Computed values

Within r2SCAN with HSE06 band edges, C replacing N (C_N) in AlN (space group P4_2/mnm, no. 136) is found to have a unpaired electrons (charge +1) of 2, a unpaired electrons (charge 0) of 1 and a unpaired electrons (charge -1) of 0.00.